Calculated properties

p(2×1)-O/Mo(110) (0.5 ML, threefold hollow), surface Mo atom (bonded to O and 10 Mo, and to C of the adsorbate; 1.1 Å below the adsorbate-free surface's top heavy atom) beside intact adsorbed MeCHO, at a coverage of 0.89/nm² / r2SCAN ΔSCF on r2SCAN+rVV10 geometries / BE(Mo 3d5/2) relative to the Fermi edge with single-line experimental calibration: 228.16 eV / EB(Mo 3d5/2) − EB(substrate Mo 3d5/2): 0.26 eV / initial-state component of the Mo 3d5/2 binding energy shift with respect to the substrate line: 0.38 eV / Mo 3d5/2 XPS shift due to final-state effects, measured from the substrate's own peak: -0.12 eV